rhombohedral Ba2LaTaO6 (R-3), +0.75% uniaxial strain along [1-100]
functional: BEEF-vdW
strain-induced change in total energy: -0.321 meV/atom
stress along the uniaxial loading direction (positive for tension): 0.561 GPa

orthorhombic CoPtPd2 (Pmmm)
functional: PBEsol
remark: without LO-TO splitting
highest Γ-point phonon frequency: 238 cm⁻¹

monoclinic Co2Pt5Ni3 (C2/m), +0.8% biaxial strain in the (001) plane
functional: PBEsol
a: 8.211 Å
lattice constant b: 3.811 Å
cell length c: 8.310 Å
ρ: 16.22 g/cc
mean nearest-neighbor separation: 2.596 Å
shortest Pt–neighbor distance in the first coordination shell: 2.594 Å

pyrochlore In2Si2O7, +2% biaxial strain in the (001) plane
functional: GLLB-SC
electron effective mass m*: 0.33 m_e

Cu2MnSiSe4 (I-42m)
functional: r2SCAN
calculated VBM–CBM gap: 0.91 eV

monoclinic Ba2MnP2O8 (C2/m), +1.6% biaxial strain in the (001) plane, other dimensions held
functional: HSE06
remark: doubtful
hole effective mass (harmonic mean over directions): 1.740 m_e

tetragonal Ba2Au3Sn4As (P-4m2)
functional: HSE06
calculated VBM–CBM gap: 0.00 eV

monoclinic ZnTeSe2 (C2/m), on the lattice of HgTeSe2
functional: rev-vdW-DF2
B0: 12 GPa